Calculated properties

triclinic C16H18Cu3N2O18P4 (P-1) by r2SCAN+rVV10 → gap slope with pressure 21.2 meV/GPa, computed gap slope with log volume -0.46 eV, computed least direct gap slope with log volume -0.46 eV, log moment slope with log volume -0.02, hydrostatic bulk modulus 21.6 GPa
monoclinic Nd5As2O10Cl (C2/m) by r2SCAN (remark: 4f levels left out) → gap slope with pressure 10.7 meV/GPa, computed gap slope with log volume -1.01 eV, computed least direct gap slope with log volume -2.58 eV, hydrostatic bulk modulus 94.8 GPa
rhombohedral KPd2O3 (R-3m) by r2SCAN → gap slope with pressure 16.5 meV/GPa, computed gap slope with log volume -1.12 eV, computed least direct gap slope with log volume -1.27 eV, hydrostatic bulk modulus 67.8 GPa
cubic BaSrInNbO6 (F-43m) by r2SCAN → gap slope with pressure 22.8 meV/GPa, computed gap slope with log volume -3.65 eV, computed least direct gap slope with log volume -3.74 eV, hydrostatic bulk modulus 160 GPa